Simulation summary

HSE06 predicts that a nearest-neighbor Li(Ga)–P(N) pair in wurtzite GaN (charge +1, spin 1/2, about C1 symmetry, nucleus: Ga with 4 N at 1.92 to 2.00 Å, 3.03 Å from the atom with the most spin) (remark: this charge is never the stable one; the isotropic part lacks core polarization) has a principal ⁶⁹Ga hyperfine value (smallest in size) of 9.80 MHz, a principal ⁶⁹Ga hyperfine value (middle in size) of 10.1 MHz and a principal ⁶⁹Ga hyperfine value (largest in size) of 13.7 MHz.